Within scalar-relativistic LDA, an isolated pair of neutral Zn and Hf atoms (lowest electronic state found, spin-unrestricted) (remark: unlike r2SCAN's) is found to have a net number of unpaired spins (1.8 Å apart) of 2 and a net number of unpaired spins (2 Å apart) of 2.

an isolated pair of neutral Mn and Kr atoms (lowest electronic state found, spin-unrestricted) was studied in scalar-relativistic r²SCAN, where its net number of unpaired spins (1.2 Å apart) equals 3, its net number of unpaired spins (1.3 Å apart) equals 3, its net number of unpaired spins (1.4 Å apart) equals 3, its net number of unpaired spins (1.5 Å apart) equals 3, its net number of unpaired spins (1.6 Å apart) equals 5 and its net number of unpaired spins (1.8 Å apart) equals 5.

Within scalar-relativistic LDA, an isolated pair of neutral P and Pd atoms (lowest electronic state found, spin-unrestricted) (remark: unlike r2SCAN's) is found to have a net number of unpaired spins (2 Å apart) of 1.

an isolated neutral C–Re atom pair (lowest state identified, spin-unrestricted SCF) was studied in scalar-relativistic r²SCAN (remark: spin-contaminated, so the true ground state's may differ), where its net number of unpaired spins (0.9 Å apart) equals 1.

Within scalar-relativistic r²SCAN, an isolated pair of neutral Ar and Bi atoms (lowest electronic state found, spin-unrestricted) is found to have a net number of unpaired spins (2.2 Å apart) of 1, a net number of unpaired spins (2.4 Å apart) of 1, a net number of unpaired spins (2.6 Å apart) of 3, a net number of unpaired spins (2.8 Å apart) of 3, a net number of unpaired spins (3 Å apart) of 3 and a net number of unpaired spins (3.25 Å apart) of 3.

an isolated neutral B–Ni atom pair (lowest state identified, spin-unrestricted SCF) was studied in scalar-relativistic r²SCAN, where its net number of unpaired spins (0.8 Å apart) equals 1, its net number of unpaired spins (0.9 Å apart) equals 1, its net number of unpaired spins (1 Å apart) equals 1, its net number of unpaired spins (1.1 Å apart) equals 1, its net number of unpaired spins (1.2 Å apart) equals 1 and its net number of unpaired spins (1.3 Å apart) equals 1.

an isolated neutral Be–Ba atom pair (lowest state identified, spin-unrestricted SCF) was studied in scalar-relativistic r²SCAN, where its net number of unpaired spins (1 Å apart) equals 2, its net number of unpaired spins (1.1 Å apart) equals 2, its net number of unpaired spins (1.2 Å apart) equals 2, its net number of unpaired spins (1.3 Å apart) equals 2, its net number of unpaired spins (1.4 Å apart) equals 2 and its net number of unpaired spins (1.8 Å apart) equals 2.

Within scalar-relativistic r²SCAN, an isolated neutral Mn–Tl atom pair (lowest state identified, spin-unrestricted SCF) (remark: spin-contaminated, so the true ground state's may differ) is found to have a net number of unpaired spins (0.5 Å apart) of 0.00, a net number of unpaired spins (1 Å apart) of 0.00, a net number of unpaired spins (1.4 Å apart) of 2, a net number of unpaired spins (1.5 Å apart) of 4, a net number of unpaired spins (1.6 Å apart) of 4 and a net number of unpaired spins (1.8 Å apart) of 4.

an isolated neutral Y–Tc atom pair (lowest state identified, spin-unrestricted SCF) was studied in scalar-relativistic PBE0 (remark: unlike r2SCAN's), where its net number of unpaired spins (0.4 Å apart) equals 2.

Within scalar-relativistic LDA, an isolated neutral Ne–Re atom pair (lowest state identified, spin-unrestricted SCF) (remark: unlike r2SCAN's) is found to have a net number of unpaired spins (0.6 Å apart) of 1 and a net number of unpaired spins (1.2 Å apart) of 1.

an isolated neutral Be–Na atom pair (lowest state identified, spin-unrestricted SCF) was studied in scalar-relativistic LDA (remark: unlike r2SCAN's), where its net number of unpaired spins (0.125 Å apart) equals 1 and its net number of unpaired spins (0.15 Å apart) equals 1.

an isolated neutral Sc–Zr atom pair (lowest state identified, spin-unrestricted SCF) was studied in scalar-relativistic Hartree-Fock (remark: unlike r2SCAN's), where its net number of unpaired spins (0.25 Å apart) equals 3, its net number of unpaired spins (0.5 Å apart) equals 3, its net number of unpaired spins (1.2 Å apart) equals 5, its net number of unpaired spins (1.3 Å apart) equals 5, its net number of unpaired spins (1.4 Å apart) equals 5 and its net number of unpaired spins (1.5 Å apart) equals 5.